First-principles data

With PBEsol, we obtain for Bi_3/θ-TaN(0001) with 1 ML NH occupying the next N sites (best structure from the search, no reaction with the substrate) (remark: the same calculation in r2SCAN+rVV10 missed its lab check; an idealized termination) an average binding energy per atom of the supported cluster, free-atom reference (positive = bound) of 2.03 eV. With r²SCAN+rVV10, we obtain for Co_4 on clean rutile TiO2(110) (best structure from the search, no reaction with the substrate) (remark: this method missed its lab check; depends on the slab's thickness) an average binding energy per atom of the supported cluster, free-atom reference (positive = bound) of 3.25 eV. Calculations on a 6-atom Sn cluster on Si(100)-(2×1), with one H on each dimer atom (lowest form found, unreacted with the surface) with rev-vdW-DF2 (remark: the same calculation in r2SCAN+rVV10 missed its lab check; the program warned about an electronic state) yield an average binding energy per atom of the supported cluster, free-atom reference (positive = bound) of 2.75 eV. Calculations on a 4-atom In cluster on α-cristobalite SiO2(101) with 2.4 OSiMe3 and 2.4 OH per nm² (lowest form found, unreacted with the surface) with rev-vdW-DF2 (remark: the same calculation in r2SCAN+rVV10 missed its lab check; may include a change of the surface itself; an atom lies within the surface) yield an average binding energy per atom of the supported cluster, free-atom reference (positive = bound) of 1.35 eV and a dissociation energy into adsorbed 2-atom and 2-atom clusters of 1.84 eV. Calculations on Nb_2 on clean AlN(10-10) (best structure from the search, no reaction with the substrate) with rev-vdW-DF2 (remark: the same calculation in r2SCAN+rVV10 missed its lab check; the program warned about an electronic state) yield an average binding energy per atom of the supported cluster, free-atom reference (positive = bound) of 4.87 eV.